First-principles data

tetragonal yttrium zinc nickel germanide YZnNiGe$_{2}$ in #119 | PBEsol | average volume per atom: 16.4 Å3/atom
tetragonal NbPd$_{4}$ intermetallic in #87 | HSE06 | incompressibility: 202 GPa
CaRu2SiP in I4mm, on the lattice of SrRu2SiP | mBEEF | density of states within about 0.2 eV of the Fermi energy: 0.456 states/eV per atom
orthorhombic CdBe$_{3}$S$_{3}$Se in #25 | r2SCAN+D3(BJ) | softest optical mode frequency at q = 0 (negative if unstable): 67.56 cm^-1 | mean clamped-ion dielectric constant: 5.361 | n$_{avg}$ (long-wavelength limit, mean over directions): 2.316
monoclinic ScHf$_{2}$Zr$_{2}$ intermetallic in #12 | PET-OMAD-S (machine-learned potential) | average volume per atom: 21.9 Å3/atom
alpha-WSnO$_{4}$, +0.75% (100) biaxial strain | PBEsol | softest optical mode frequency at q = 0 (negative if unstable): 25.75 cm^-1
hexagonal Ta$_{3}$AsP$_{2}$ in #187 | PET-OMat-S (machine-learned potential) | C$_{44}$: 189.2 GPa | Hill-averaged Poisson ratio: 0.236 | speed of sound (longitudinal, polycrystalline): 5.528 km s⁻¹ | aggregate shear-wave velocity V$_{S}$: 3.249 km s⁻¹ | Θ$_{D}$ (elastic): 421.6 K
BaAuP in P63/mmc | PBEsol (remark: doubtful) | isotropically averaged Drude plasma energy: 1.643 eV | in-plane Drude plasma frequency: 1.856 eV | free-carrier plasma energy in the c direction: 1.100 eV
hexagonal WRu$_{3}$ intermetallic in #194 | r2SCAN | computed band gap E$_{g}$: 0.00 eV
orthorhombic Mn$_{2}$FeSn$_{3}$ intermetallic in #65 | PBEsol+DMFT | maximum dynamically screened moment of a d shell in the paramagnetic state: 2.433 Bohr magnetons | largest equal-time local magnetic moment of any d shell: 2.876 Bohr magnetons
monoclinic SnMo$_{2}$S$_{5}$Se in #8, -2% (001) biaxial strain | rVV10 | average in-plane stress (tensile positive): -2.062 GPa
tetragonal sodium copper carbide NaCuC$_{2}$ in #123, -1% (110) biaxial strain | HSE06 | computed band gap E$_{g}$: 1.98 eV
orthorhombic Hf$_{2}$TiCoV$_{4}$Ge$_{4}$ in #38, P = 15 GPa | SG4 | average volume per atom: 14.0 Å3/atom
orthorhombic LaYO$_{3}$ in #62, -2.4% (001) biaxial strain | HSE06 | computed min. direct gap: 6.265 eV
Sc2TeSe3 in P1, -4.5% biaxial strain in the (010) plane, other dimensions held | PET-OMat-S (machine-learned potential) | ΔE vs. the undeformed cell: 32.09 meV atom⁻¹ | average in-plane stress (tensile positive): -4.880 GPa
tetragonal Fe$_{5}$Ni intermetallic in #123, +3% strain applied along the [001] axis | rev-vdW-DF2 (remark: not the ground state) | density of states within about 0.2 eV of the Fermi energy: 0.861 states/eV per atom | near-E$_{F}$ spin polarization: -24.25 % | largest local spin magnetic moment μ$_{spin}$: 2.429 Bohr magnetons
tetragonal ScGeS in #129 | r2SCAN | E$_{f}$: -1.34 eV per atom
monoclinic Sr$_{2}$Au$_{4}$ZnAgAl$_{4}$ in #12, P = 0.5 GPa | PET-MAD-S 1.6 (machine-learned potential) | softest optical mode frequency at q = 0 (negative if unstable): 38.68 cm^-1
rhombohedral BaCu$_{2}$Al intermetallic in #166, +1.5% strain applied along the [0001] axis | PET-MAD-S 1.6 (machine-learned potential) | average volume per atom: 23.3 Å3/atom
ordered Cd<sub>0.5</sub>Hg<sub>0.5</sub>S<sub>0.25</sub>Se<sub>0.25</sub>Te<sub>0.5</sub> in Amm2 | mBEEF | average volume per atom: 31.4 Å3/atom
AgRhSe2 in R3m | PBEsol+DMFT | maximum dynamically screened moment of a d shell in the paramagnetic state: 0.000 Bohr magnetons | largest equal-time local magnetic moment of any d shell: 1.169 Bohr magnetons
trigonal GaAlBAs$_{3}$ in #156, +1.5% (0001) biaxial strain | LC-ωPBE | computed band gap E$_{g}$: 5.62 eV
trigonal In$_{2}$Ga$_{2}$STe$_{3}$ in #156, -1.5% (0001) biaxial strain | rVV10 | softest optical mode frequency at q = 0 (negative if unstable): 16.82 cm^-1
orthorhombic vanadium boride V$_{3}$B$_{4}$ in #71, +2% strain applied along the [100] axis | HISS | density of states within about 0.2 eV of the Fermi energy: 0.267 states/eV per atom | ΔE vs. the undeformed cell: 6.908 meV atom⁻¹ | uniaxial normal stress (compression negative): 13.51 GPa
rhombohedral ordered Mg$_{0.5}$Cd$_{0.5}$O in #166, +0.8% (0001) biaxial strain | HSE06 | computed band gap E$_{g}$: 2.82 eV
tetragonal MnOsAl intermetallic in #129, -2% strain applied along the [100] axis | HSE06 | softest optical mode frequency at q = 0 (negative if unstable): 126.7 cm^-1
rock-salt MgSe in #225, -3% (001) biaxial strain | TASK | computed band gap E$_{g}$: 3.99 eV [expt.: unstrained MgSe (zincblende, F-43m): band gap 4.0 eV]
orthorhombic ordered Cd$_{0.5}$Zn$_{0.5}$Se in #26 | r2SCAN | softest optical mode frequency at q = 0 (negative if unstable): 37.21 cm^-1
tetragonal NaIn$_{3}$P$_{2}$Te$_{2}$ in #115, at the lattice parameters of NaIn$_{3}$P$_{2}$Se$_{2}$ | HSE06 | computed band gap E$_{g}$: 1.60 eV
AgAl5 in Pmmm | PBEsol | dimensionless electron–phonon coupling λ$_{el}$-ph: 0.466 | average distance an electron travels between collisions at 300 K: 13.82 nm
TiNb3CN3 in Pm-3m | PBEsol | G$_{VRH}$: 178.1 GPa | polycrystalline Young's modulus (Hill): 451.1 GPa | C$_{11}$: 688.2 GPa | C$_{12}$: 139.6 GPa | C$_{44}$: 132.4 GPa | Hill-averaged Poisson ratio: 0.267
orthorhombic ZrTiGe$_{2}$O$_{8}$ in #21 | PBEsol | average volume per atom: 11.7 Å3/atom